Computed values

formula	case	functional	remark	apparent activation energy relative to the gas-phase reactant [eV]
the reaction CH3CH2I* → CH2CH2I* + H* on Ru(0001) precovered with 1.3 hfac per nm²	1.59 nm² cell, hfac: hexafluoroacetylacetonate	rev-vdW-DF2	this method missed its lab check on clean surfaces' barriers; any barrier to entering the layer is left out; a reactant or product has no intact minimum; further bonds break past the saddle	-1.50
reaction MoHCp(CO)3* → MoH(cyclo[CCHCHCHCH])(CO)3* + H* on Mo(110) precovered with 1.7 (Cp) per nm²	1.75 nm² cell	RPBE//rev-vdW-DF2	the barrier may be too high, as the path starts above the reactants' lowest state	-0.74
reaction HCOOH* → HCO* + OH* on Ir(111) precovered with 2.5 Me-amd per nm²	1.61 nm² cell, Me-amd: N,N'-dimethylacetamidinate	rev-vdW-DF2	this method missed its lab check on clean surfaces' barriers; any barrier to entering the layer is left out	-0.44
reaction Rh(Me-amd)(CO)2* → Rh(Me-amd)(CO)* + CO* on Rh(111) precovered with 6.4 CH3 per nm²	1.57 nm² cell, Me-amd: N,N'-dimethylacetamidinate	rev-vdW-DF2	this method missed its lab check on clean surfaces' barriers; the saddle has no imaginary mode on a rigid slab; any barrier to entering the layer is left out	-2.37